DFT results

ordered Cs₀.₅Rb₀.₅Mg₀.₅Cd₀.₅P (Pmm2) by PET-MAD-S 1.6 (machine-learned potential) → energy relative to the composition-weighted average of CsRbMg₂P₂ and CsRbCd₂P₂ in their P4mm forms -9.678 meV per atom